DFT results

ordered Hf0.5Zr2.5Si2 [P4/m, #83] | r2SCAN | mean atomic volume 18.6 Å^3/atom
Y4NpN5 [I4/m, #87] | r2SCAN | E_f -1.89 eV atom⁻¹
ScPd2AuZn2 [P-3m1, #164] | r2SCAN | energy width ΔE of the hyperbolic window 0.00 eV | avg. Im ε_inter for λ from 800 to 2500 nm 28
LaRhPdGe2 [P4/nmm, #129] | r2SCAN | Pd 4d orbital occupancy per atom 9.2 | centre of gravity of the occupied Pd 4d states with respect to the Fermi energy -3.39 eV | Ge 4s orbital occupancy per atom 1.4 | centre of gravity of the occupied Ge 4s states with respect to the Fermi energy -8.92 eV | Ge 4p orbital occupancy per atom 2.7 | centre of gravity of the occupied Ge 4p states with respect to the Fermi energy -3.14 eV
NaAgSnCl4 [Imma, #74] | r²SCAN+rVV10 | Vzz at the Na nucleus 0.30 ×10²¹ V/m² | asymmetry parameter η of the Na EFG tensor 0.22 | Na NQCC (absolute value) 0.756 MHz | frequency of the uppermost Na NQR line 0.381 MHz | Vzz at the Ag nucleus -5.11 ×10²¹ V/m² | asymmetry parameter η of the Ag EFG tensor 0.38
Na2SiO2(OH)2·5H2O [P21] | r²SCAN+rVV10 | B/G ratio 2.20 | P-wave velocity VP 5.64 km s⁻¹ | shear wave velocity 3.00 km s⁻¹ | average speed of sound 3.35 km s⁻¹ | Debye temperature θD 493 K | minimum lattice thermal conductivity 1.6 W/m·K
KScHBP2O9 [P-1, #2] | r2SCAN | second-order elastic constant C45 -4.0 GPa | second-order elastic constant C46 -5.9 GPa | second-order elastic constant C56 -7.3 GPa
Rb2AgCdCl5 [Cmc21] | HSE06 | calculated smallest valence-to-conduction band separation at the same k-point 3.68 eV | calculated band-gap energy (incl. SOC) 3.61 eV